{"compound": "InGaZnO4 in the amorphous phase", "system": "In atom (neighbours O at 2.09, 2.14, 2.22, 2.22, 2.37 and 2.42 Å; nearest metal Ga at 3.03 Å; 4.07 Å from the defect) at an O vacancy with one H 2.9 Å away (charge 0; as H on metal; the missing O was bonded to 3 In and 1 Ga; the metals nearest to the vacant site are In at 1.8 Å, In at 2.2 Å, Ga at 2.2 Å, In at 3.4 Å and In at 3.6 Å)", "method": "HSE06 on r²SCAN geometries", "remark": "a learned potential made the glass; it may ionize in a larger cell; this form is never the stable one in HSE06", "s-projected atomic spin population (PAW sphere) [electrons]": 0.002, "p component of the local spin magnetization in the PAW sphere [electrons]": 0.001, "on-site d spin population (PAW sphere) [electrons]": 0.000}
{"compound": "amorphous Ga2O3", "system": "O atom (neighbours Ga at 1.87 Å (which has 3 O), Ga at 1.95 Å (5 O), Ga at 1.95 Å (4 O); 1.91 Å from the defect) at an O vacancy with one H 3.0 Å away (charge 0; as H on metal; the missing O was bonded to 3 Ga; the metals nearest to the vacant site are Ga at 1.2 Å, Ga at 1.8 Å, Ga at 2.5 Å, Ga at 3.1 Å and Ga at 3.2 Å)", "method": "HSE06 on r²SCAN geometries", "remark": "a learned potential made the glass; this form is never the stable one in HSE06", "s-projected atomic spin population (PAW sphere) [electrons]": 0.004, "p component of the local spin magnetization in the PAW sphere [electrons]": 0.073}
{"compound": "amorphous In-Ga-O with In:Ga = 1:2", "system": "Ga atom (neighbours O at 1.82, 1.88 and 1.98 Å; H at 2.13 Å; nearest metal Ga at 3.06 Å; 1.82 Å from the defect) with the most spin in its sphere at an O vacancy holding one H (charge 0; as H on metal; the missing O was bonded to 1 In and 2 Ga; nearest metals Ga at 1.8 Å, Ga at 1.9 Å, In at 2.5 Å, In at 3.3 Å and Ga at 3.4 Å)", "method": "LAK on r²SCAN geometries", "remark": "a learned potential made the glass; this form is never the stable one in HSE06", "s-projected atomic spin population (PAW sphere) [electrons]": 0.119, "p component of the local spin magnetization in the PAW sphere [electrons]": 0.094, "on-site d spin population (PAW sphere) [electrons]": 0.004}
{"compound": "amorphous Ga-Zn-O with Ga:Zn = 2:1", "system": "Zn atom (neighbours O at 1.87, 1.91, 2.03 and 2.05 Å; nearest metal Zn at 2.72 Å; 6.49 Å from the defect) at an O vacancy holding one H (charge 0; as H on metal; the missing O was bonded to 2 Ga and 1 Zn; nearest metals Ga at 1.8 Å, Ga at 1.9 Å, Zn at 3.3 Å, Ga at 3.3 Å and Ga at 3.3 Å)", "method": "LAK on r²SCAN geometries", "remark": "a learned potential made the glass; the structure isn't a minimum in HSE06; it may ionize in a larger cell; this form is never the stable one in HSE06", "s-projected atomic spin population (PAW sphere) [electrons]": 0.003, "p component of the local spin magnetization in the PAW sphere [electrons]": 0.002, "on-site d spin population (PAW sphere) [electrons]": 0.001}
{"compound": "amorphous In-Zn-O with In:Zn = 2:1", "system": "H atom (neighbours In at 1.90 Å (which has 3 O), In at 2.00 Å (5 O); nearest O at 2.80 and 2.85 Å) at an O vacancy holding one H (charge 0; as H on metal; the missing O was bonded to 3 In; nearest metals In at 1.8 Å, In at 2.3 Å, In at 2.3 Å, Zn at 3.1 Å and In at 3.5 Å)", "method": "r²SCAN", "remark": "a learned potential made the glass; it may ionize in a larger cell; this form is never the stable one in HSE06", "s-projected atomic spin population (PAW sphere) [electrons]": 0.058}
{"compound": "amorphous In-Ga-O with In:Ga = 1:5", "system": "H atom (neighbours Ga at 1.61 Å (which has 3 O), In at 2.33 Å (4 O); nearest O at 2.37 and 2.56 Å) at an O vacancy with one H 2.8 Å away (charge 0; as H on metal; the missing O was bonded to 1 In and 2 Ga; the metals nearest to the vacant site are Ga at 2.1 Å, In at 2.2 Å, Ga at 2.6 Å, In at 2.8 Å and Ga at 3.2 Å)", "method": "HSE06 on r²SCAN geometries", "remark": "a learned potential made the glass; this form is never the stable one in HSE06", "s-projected atomic spin population (PAW sphere) [electrons]": 0.006}